First-principles data

| Compound | Space group | System | Functional | Distance between As and its 4th closest O neighbour [angstrom] | Bond-stretching force constant k between As and its 4th closest O atom [eV/Å²] | Distance between As and its 5th closest O neighbour [angstrom] | Bond-stretching force constant k between As and its 5th closest O atom [eV/Å²] | Distance between As and its 6th closest O neighbour [angstrom] | Bond-stretching force constant k between As and its 6th closest O atom [eV/Å²] |
|---|---|---|---|---|---|---|---|---|---|
| monoclinic HfO2 | P21/c, monoclinic | arsenic substituting for hafnium (As_{Hf}), net charge +1 e | r2SCAN meta-GGA | 1.89 | 3.6 | 1.92 | 2.5 | 2.02 | -2.5 |